Computed values

Calculations on the dysprosium ruthenium germanide Dy3Ru2Ge3 (No. 63) with r²SCAN yield a worst-axis ρ_0λ of 44.7 ×10⁻¹⁶ Ω m².